Computed values

elementary step RhHCl₂* + * → RhCl₂* + H* on Rh(111) / r²SCAN+rVV10//rev-vdW-DF2 (remark: the same calculation in rev-vdW-DF2 missed its lab check; the slab's lower magnetic state isn't used) / forward barrier E_a,fwd, referenced to the adsorbed reactant 0.02 eV
titanium monosilicide (Pnma), isolated [001] wire in vacuum, 0.82 nm in diameter,, 18 atoms/cell, cell formula Ti₉Si₉ / r2SCAN (remark: magnetic here, unlike the bulk, perhaps spuriously; a lower magnetic state may have been missed) / Fermi-level DOS per atom 0.320 states/(eV atom)
non-crystalline InGaZnO₄ formed by cooling at 270 kelvin per picosecond, O atom (bonded to 2 In, 1 Ga and 1 Zn at 1.85 to 2.47 Å), quenched sample no. 3, free of defects / r2SCAN (remark: such values missed their lab check; a learned potential made the glass; the sign means little, as η is near 1) / C_Q(¹⁷O) -3.51 MHz / EFG tensor asymmetry 0.95
bare NiSi(010), in the setting Pnma, whose b is the shortest axis, surface Ni atom (bonded to 6 Si, and to Co of the adsorbate; 1.4 Å below the adsorbate-free surface's top heavy atom) beside intact adsorbed CoCp(CO)2, coverage 0.89 per nm² / r²SCAN ΔSCF on r²SCAN+rVV10 geometries (remark: its lab check passed, but had no case like this; the thin slab distorts; the surface is metastable, as it has a lower form; partly dissociated, with a bond stretched by over 18%; a bond of the surface opens) / nickel 2p3/2 core-electron binding energy shift (ΔCEBE) from the same level in the substrate -0.28 eV / Ni 2p3/2 XPS shift due to initial-state effects, measured from the substrate's own peak -0.22 eV / final-state component of the Ni 2p3/2 CLS (referenced to the substrate line) -0.06 eV
the gas-phase reaction Si2H6 + NH3 → SiH3(NH2) + SiH4 / transition-state theory on r²SCAN-D4//PBE0-D3(BJ) (remark: not checked against measurements; the barrier from the reactants' complex may be much higher) / base-10 logarithm of the per-molecule reaction rate in s⁻¹ at 200 °C and p(co-reactant) = 100 Pa -13.3 / base-10 logarithm of the per-molecule reaction rate in s⁻¹ at 300 °C and p(co-reactant) = 100 Pa -10.4 / base-10 logarithm of the per-molecule reaction rate in s⁻¹ at 400 °C and p(co-reactant) = 100 Pa -8.3
the reaction CH3N(CH)CH2CH2N(CH2)CH3* → CH3N(C)CH2CH2N(CH2)CH3* + H* on Al/Co-terminated CoAl(110) / harmonic transition-state theory on RPBE//rev-vdW-DF2 / log10(k_1/s⁻¹), forward step, T = 200 °C 13.0 / log10(k_1/s⁻¹), forward step, T = 300 °C 13.1 / log10(k_1/s⁻¹), forward step, T = 400 °C 13.1 / log10 of the reverse reaction rate per site in s⁻¹ at unit coverages and 300 °C -2.4
amorphous ZrO₂ on an amorphous Al₂O₃ substrate, O atom (bonded to 3 Zr at 2.07 to 2.21 Å; 5.8 Å into the amorphous ZrO2 from the interface) in a stack / HSE06 ΔSCF (remark: atoms' shifts narrowly missed their lab check; one small model of the interface) / oxygen 1s binding energy minus its average over the interior of the amorphous ZrO₂ layer -0.06 eV
gaseous MoCp(OMe), name: (cyclopentadienyl)(methoxo)molybdenum / ωB97X-D3(BJ) / Hirshfeld atomic charge of Mo 0.41 e / q_Hirshfeld(Cp) -0.20 e / net Hirshfeld charge on the methoxide ligand -0.20 e / integrated spin density on the Mo atom (Hirshfeld partitioning) 1.77 / integrated spin density on the cyclopentadienyl moiety (Hirshfeld partitioning) 0.19 / Hirshfeld spin on the OMe ligand 0.04